DFT results

Within r2SCAN meta-GGA, an O atom (bonded to 1 In, 1 Ga and 1 Zn; 2.52 Å from the defect) at interstitial H (charge +1; as a hydroxyl; nearest metals Ga at 2.4 Å, Zn at 2.5 Å, Zn at 2.7 Å, Zn at 2.8 Å and Ga at 2.9 Å) in am-InGaZnO<sub>4</sub> (remark: not checked against measurements; a learned potential made the glass; includes a lasting rearrangement of the glass; without the cell's charged background, about 0.2 eV higher per unit of positive charge; with the core hole its sign may differ) is found to have a ΔE<sub>B</sub>(O 1s, initial state) with respect to the pristine-film O average of -0.04 eV and an initial-state O 1s core-level shift (CLS) from the same atom's binding energy in the pristine structure of -0.03 eV.

Within r²SCAN on HSE06 geometries, a H–B defect pair (H<sub>i</sub>–B<sub>Si</sub>) in beta-Si<sub>3</sub>N<sub>4</sub> [P6<sub>3</sub>/m, no. 176] (spin-1/2 center with charge -1 and roughly C1 symmetry) (remark: this charge is never the stable one) is found to have an integrated spin density summed over all B sites of 0.00 electrons, an integrated spin density summed over all H sites of 0.78 electrons, an integrated spin density summed over all N sites of 0.22 electrons and an integrated spin density summed over all Si sites of 0.00 electrons.

Within RPBE at r²SCAN's lattice, an O–Ge defect pair (O<sub>i</sub>–Ge<sub>Si</sub>) in diamond cubic Si (charge 0, C1 but nearly Cs symmetry, local vibrational mode: the highest of 2, an asymmetric Si-O-Si stretch) is found to have an ω<sub>harm</sub> (64-site cell, 1 k-point) of 1069 cm-1.

the gas-phase dissociative electron attachment e⁻ + TiCl2(NMe2)2 → TiCl2(NMe2)⁻ + NMe2 was studied in B2GP-PLYP-D3(BJ)//ωB97X-D3(BJ) (remark: not checked against measurements), where its 0 K thermochemical limit for the reaction equals 2.37 eV.